First-principles data

Calculations on interstitial O near the a-HfO2/a-SiO2 interface (in a-HfO2 1.0 Å from interface 2, nearest neighbours 2 Hf + 1 O when q = +2, 2 Hf + 1 Si when q = -2) with HSE (remark: one site in one model; the defect moves or rebonds away from this site) yield a net spin magnetic moment in charge state 0 of 0.00 Bohr magnetons, a length of the shortest bond formed by the O atom, with Si, charge state 0 of 1.645 Å and an IAO charge of the O atom, charge state 0 of -0.89 e.